1. Tl3Cl2I(11-20) slab [#187], 6.9 Å thick layer: LDA electron affinity 3.38 eV
2. 2H β-GaSe, isolated sheet, 3 layers thick: PBE+D4 electron affinity 4.00 eV [measured: GaSe (phase not stated): electron affinity = 3.35 eV]
3. WSeTe [P-3m1], sheet, 1 layer: LDA (remark: doubtful) electron affinity 4.05 eV
4. BiSbSeTe2 [P2/m], sheet, 1 layer: HSE06 electron affinity 4.33 eV
5. InCl, slab cut parallel to the (001) plane, thickness: approx. 9 Å: PBE electron affinity 3.23 eV
6. InAlPAs(11-20) slab [#156], 8.2 Å thick layer: PBEsol electron affinity 3.88 eV
7. rock-salt BaTe(110) slab [#225], 14.7 Å thick layer: PBE electron affinity 1.76 eV [measured: BaTe (cubic, Fm-3m): electron affinity = 1.43 eV (298 K)]
8. rhombohedral Al4C3 [R-3m], (10-11) surface, 11.5 Å film: PBEsol electron affinity 2.82 eV
9. Y2O3, (100) film, about 11 Å thick, with Se for the outermost O: WC electron affinity 3.48 eV
10. Bi5SbSeTe8 [Cm], sheet, 1 layer: r2SCAN+rVV10 electron affinity 4.36 eV
11. layered hexagonal AlN(11-20) slab, 13.2 Å thick layer: RPBE electron affinity 2.35 eV [measured: AlN (P63mc): electron affinity = 1.9 eV]
12. cotunnite-type BaI2(010) slab, 5.4 Å thick layer: HSE06@PBE electron affinity 2.20 eV